First-principles data

compound; symmetry; system; functional; remark; result
clean AlN(101̄0) surface; -; "Hf atom (in C9H17HfN2; bonded to 2 N and 5 C, and to 2 N of the surface) of reacted HfCp(NMe2)3 (split into C9H17HfN2 (on Al and N) and C2H6N (on Al)), at a coverage of 0.59/nm²"; PBEsol ΔSCF on r2SCAN+rVV10 geometries; "not checked against measurements; other products may be lower; less sure, as electrons probably drifted into a level that the hole pulls down; less sure for a transition metal in a compound"; core-level Hf 4f7/2 binding-energy shift (relative to Hf bonded to 3 N and 5 C in gaseous HfCp(NMe2)3) 1.15 eV
Si; Fd-3m; Ru on Si's site at the perfect 60° dislocation, Burgers vector 1/2⟨110⟩, line along ⟨110⟩, glide plane (111), core structure: glide set, with a 5/7 ring and its core atoms paired along the line, one defect per 15.4 Å of line; HSE06 on r2SCAN geometries; the same calculation in r2SCAN missed its lab check; binding energy to the dislocation (positive if they attract, charge 0) 0.85 eV
quartz (silica); P3₂21; (Fᵢ–Hf_Si) defect complex, M_tot = 1 μ_B at q = 0, M_tot = 0 μ_B at q = -1, metastable state at q = 0; r²SCAN; such energies were too low in their lab check; "vertical emission energy if radiative (electron capture at charge 0) 3.57 eV; vertical photoionization energy (hole release from charge 0) 3.04 eV"
a Ge dangling bond (backed by two Ge and one O) near the interface of Al2O3 on Ge(001); -; 0.9 Å into the Ge from interface 1, the upper (001) face of Ge against Al2O3, total charge 0, reaction: Ge• + HF → Ge-F + H; HSE06; "one path at one site in one model; the released atom ends up bonded, not free; the products have a lower arrangement; not checked against measurements"; reverse barrier 1.09 eV
transition state in the aqueous cleavage of the Si-H bond of Si(CH3)3-H (a cluster model of hydrogen-rich SiC or SiCO) by HF; -; "3 further explicit waters, etchant at 1 mol/L, direct path with no adduct; at this point: Si-F forms, Si-H breaks and 4 H transfers"; ωB97M-V/SMD//B3LYP-D4; -; "Si-H Wiberg bond order (bond to the leaving group) 0.59; intrinsic atomic orbital charge on the central Si 1.33 e; intrinsic atomic orbital charge on the leaving H -0.35 e; Si-F Wiberg bond order (forming bond) 0.31"
Al-site-doped AlN (P63mc, [Ge]/([Ge]+[Al]) = 2.78%, N_Ge = 1.3×10²¹ cm⁻³); -; periodic charge-neutral doping, pristine r2SCAN lattice constants, SOC not included; TASK on r2SCAN geometries; not checked against measurements; "shift of the valence band edge on doping (aligned at the host's cores) 0.000 eV; spectral weight kept by the valence band edge 95 %; share of the valence band edge on Ge 0.7 %; spin splitting of the valence band edge (minority minus majority) 0.048 eV"
F-43m InP host with yttrium incorporated at 3.12% of the indium lattice positions (6.1×10²⁰ cm⁻³); -; ordered neutral dopants, r2SCAN+rVV10 lattice parameters of the pristine host, spin-orbit coupling neglected; HSE06 on r2SCAN geometries; this method missed its lab check; computed change in the band gap on doping (between the host-like band edges) 0.117 eV
ferroelectric Pca2_1 HfO₂(111) film sandwiched between Ru(0001) electrodes under short-circuit conditions; -; 6 cation planes thick, hcp Ru strained to fit the film, abrupt single-domain model, polarization counted from cubic fluorite, with 1/2 N added for each outermost cation at its top interface, polarized toward the top interface; HSE06 band edges on the r2SCAN+rVV10 line-up; this method missed its lab check; "electron barrier (interface that the polarization points away from) 2.59 eV; electron barrier (interface that the polarization points toward) 2.93 eV; hole barrier (interface that the polarization points away from) 3.56 eV; hole barrier (interface that the polarization points toward) 3.22 eV"
Al₂SbAs; P4̄m2; Pb_Al, ordered alloy; DD-RSH-CAM; this method missed its lab check on levels; emission width at 300 K (hole capture at charge 0) 0.27 eV
amorphous Ga-Zn oxide (Ga:Zn = 2:1); -; "Ga atom (bonded to 4 O; 3.21 Å from the defect) at an O vacancy with one H 3.0 Å away (charge -1; as H on metal; the missing O was bonded to 2 Ga and 2 Zn; the metals nearest to the vacant site are Ga at 1.1 Å, Ga at 1.7 Å, Zn at 2.5 Å, Ga at 3.2 Å and Zn at 3.4 Å)"; HSE06 on r2SCAN geometries; "such values missed their lab check; a learned potential made the glass; metals trap two of the electrons; includes a lasting rearrangement of the glass"; quadrupole coupling C_Q of ⁷¹Ga 15.0 MHz
the aqueous cleavage of the Si-N bond of SiF3-NHSiH3 (a cluster model of silicon nitride) by HF2⁻; -; 1 further explicit water, etchant at 1 mol/L, associative path; PBE0-D3(BJ)/SMD//B3LYP-D4; "this method missed its lab check; the vibrations don't confirm a saddle; with so few waters the separated reactants lie too high, so the etchant seems too reactive"; Gibbs energy of the first transition state relative to the separated reactants (Si-F forms, 25 °C) 24.6 kJ/mol
one V atom on free-standing monolayer 1H-MoS2 with three empty S columns about one ring; -; at the transition state for passing through; r2SCAN+rVV10; -; "distance from the sheet's mid-plane 0.51 Å; Bader charge of V 0.72 e; Hirshfeld moment of V 1.12 μB; net spin moment 1 μB; shortest V-Mo distance 2.22 Å; shortest V-S distance 2.45 Å"
Pt(MeCp)Me3 adsorbed on bare In0.5Ga0.5As(110); -; coverage 0.69 × 10¹⁴ cm⁻², molecular state; r2SCAN+rVV10; "partly dissociated, with a bond stretched by over 18%; the alloy is an ordered stand-in"; "net Bader charge on the adsorbate -0.22 e; vacuum level shift on adsorption -0.38 eV"
SiH₃N(CH₃)₂* → N(CH₃)₂* + SiH₃* on MnP-type RhSi(011) (axes b < a < c), Si termination, 12.6 Si per nm² precoverage; -; A = 1.58 nm²; r2SCAN+rVV10//rev-vdW-DF2; "not checked against measurements; the search may have missed a lower arrangement of the layer"; reaction energy (each species adsorbed separately) -0.64 eV
gas-phase ion-pair formation e⁻ + Mo(CO)5(py) → Mo(CO)4(py)⁻ + CO⁺ + e⁻; -; py: pyridine; PBE0-D3(BJ)//ωB97X-D3(BJ); not checked against measurements; thermochemical threshold energy at 0 K 14.35 eV
one Ar atom on free-standing graphene with a trivacancy; -; at the transition state for passing through; r2SCAN+rVV10; -; "deformation energy of the sheet 0.74 eV; net spin moment 0.00 μB"
homogeneous gas-phase protolytic reaction between MoF₅ and CH₃OH producing Mo(CH₃O)F₄ and HF; -; -; ωB97X-D3(BJ); -; "reaction entropy at 298 K and 1 bar -21.4 J/(mol K); zero-point contribution to the reaction enthalpy -4.6 kJ/mol"
(010) YF₃ with one additional YF₃ unit; -; reaction Y* + 3 F* + HCl(g) → YF2Cl(g) + HF(g) at the added Y atom (originally bonded to 6 F), cell area 1.66 nm²; ωB97M-V//r2SCAN+rVV10; r2SCAN+rVV10 missed its lab check on which materials etch; overall reaction energy per atom removed 3.41 eV
TS2 structure on the Ta–O cleavage pathway of TaO(OH)₂-OTaO(OH)₂ (a molecular model of Ta₂O₅) reacting with H₃PO₄ in water; -; "2 further explicit waters, etchant at 1 mol/L, a path on which the metal first binds the new group; at this point: Ta-O forms"; B3LYP-D4/C-PCM; -; "Ta-O distance (bond to the leaving group) 1.919 Å; magnitude of the imaginary frequency 60 cm-1; Ta-O distance (forming bond) 3.008 Å; angle between the forming bond and the bond to the leaving group 76 degrees"
bare Ag(111); -; band of the symmetric N-C stretch of CH3 bonded to N (one mode per cell) at the reacting site after the step SiMe3(NMe2) → SiMe3* + NMe2*, 1.2 nm² cell; r2SCAN+rVV10; "not checked against measurements; the product may have lower forms"; infrared intensity (per cell, field normal to the surface) 16 km/mol
4H-silicon carbide; P6₃mc; Rhᵢ, 4H polytype, charge 0, spin 1/2, about C1 symmetry, nucleus: Si with 3 C at 1.84 to 1.99 Å and 1 Rh at 2.14 Å, 2.66 Å from the atom with the most spin; PBEsol on HSE06 geometries; -; net spin on the atom (in its Voronoi cell) 0.034 electrons
HZO; Pc; (Ti_Hf–Al_Zr) defect complex, polar o-phase, (001) planes stacked Hf/Zr/Hf/Zr, q = -2, spin state S = 1/2, local symmetry ~C1; PBEsol on HSE06 geometries; -; "net spin on all the Al atoms 0.00 electrons; net spin on all the Hf atoms 0.03 electrons; net spin on all the O atoms 0.11 electrons; net spin on all the Ti atoms 0.79 electrons; net spin on all the Zr atoms 0.07 electrons"
free-standing ZrO₂ slab (parent phase: polar orthorhombic Pca21, orientation: (101), cation layers: 8); -; top and bottom surfaces each with 1 adsorbed HF per 37 Å² cell, polar direction c; LDA on r2SCAN+rVV10 geometries; "not checked against measurements; it may have no barrier to the lower form; sensitive to the arrangement of H; only metastable"; vacuum level at the polarization's positive face minus that at its negative face -1.80 eV
gallium arsenide; -; Asᵢ, M_tot = 0 μ_B at q = +1, M_tot = 1 μ_B at q = 0, metastable state at q = 0; HSE06; "one vibration describes it poorly; such values missed their lab check"; "Huang Rhys factor (charge +1, from the geometry of charge 0) 59; effective phonon energy (charge +1, along the +1/0 configuration coordinate) 13 meV; effective phonon energy (charge 0, along the +1/0 configuration coordinate) 14 meV; emission width at 0 K (hole capture at charge 0) 0.07 eV"
hydroxylated anatase TiO₂(001) at a terminal OH coverage of 4.7 nm⁻²; -; N atom (bonded to H and 2 C, and to Ti of the surface) of intact adsorbed HNMe2, at a coverage of 0.78/nm²; r2SCAN on r2SCAN+rVV10 geometries; "the real surface's full reconstruction is left out; at best metastable, as a reacted form is lower"; "Bader charge of N (ground state) -1.16 e; Bader charge of N (with the core hole, counting its charge) -1.21 e; adsorbate's gain of Bader electrons with the core hole (which overstates the charge transfer) 0.20"
(100) TiO₂/SiO₂ SL (anatase); -; 2 and 1 cation planes in turn, stress-free, space group P1, the ideal anatase cell's axes, single domain at 0 K and fixed strain; PBEsol; the same calculation in r2SCAN+rVV10 missed its lab check; "mean static permittivity 29.2; static permittivity normal to the layers 29.1; static permittivity along a 29.1; static permittivity along b 36.0; static permittivity along c 22.4"
zinc selenide; -; Sb_Se, net charge -1 e; PBEsol; -; on-site force constant of Sb (in any direction) 11.7 eV/Å²
aqueous conversion of [Sn(HPO4)(OH)3(H2O)2]⁻ (octahedral, singlet, ligand bound by 1 phosphoryl O, protonated at phosphoryl O) to [Sn(H2PO4)(OH)4]⁻ (trigonal bipyramidal, singlet, ligand bound by 1 phosphoryl O, protonated at phosphoryl O ×2); -; "balanced by liquid water; ligand, in any protonation state: phosphate"; LC-ωPBE-D3(BJ)/SMD//B3LYP-D4 with no outer waters; not checked against measurements; standard Gibbs energy change at 25 °C 2.0 kJ/mol
amorphous Ga-Zn oxide (Ga:Zn = 1:2); -; "O atom (bonded to 1 Ga and 2 Zn; to 1 Ga and 3 Zn without the defect; 2.14 Å from the defect) at an O vacancy (charge +2; the missing O was bonded to 3 Zn; nearest metals Zn at 1.8 Å, Zn at 1.9 Å, Ga at 3.0 Å, Ga at 3.1 Å and Ga at 3.2 Å)"; r²SCAN; "such values missed their lab check; a learned potential made the glass; includes a lasting rearrangement of the glass"; "quadrupole coupling C_Q of ¹⁷O 4.76 MHz; field-gradient asymmetry η 0.61"
tantalum carbide; Fm3̄m; Cd_C; optB86b-vdW on r2SCAN geometries; not checked against measurements; solution energy (against bulk Cd and diamond) 7.27 eV
Si-Si bond-breaking attack of HF₂⁻(aq) on the SiH(SiH₃)₂-SiH₃ cluster model of silicon; -; 1 additional explicit water molecule(s), etchant 1 mol/L, associative pathway; ωB97M-V/SMD//B3LYP-D4; "this method missed its lab check; no saddle was found, so a constrained structure stands in for it; with so few waters the separated reactants lie too high, so the etchant seems too reactive"; Gibbs energy of the second transition state relative to the separated reactants (Si-Si breaks, 25 °C) 115.5 kJ/mol
polar orthorhombic (Pca21) HfO2 with Y on 6.25% of the cation sites and compensating vacancies on 1.56% of the O sites; -; (111) film at 0% biaxial strain, one quasi-random Hf30Y2O63 cell, uniform polarization reversal with the polar and spacer layers swapping roles; r2SCAN+rVV10; -; "mean travel of the anions relative to the cations 0.537 Å; effective charge of an anion over its travel -1.95 e"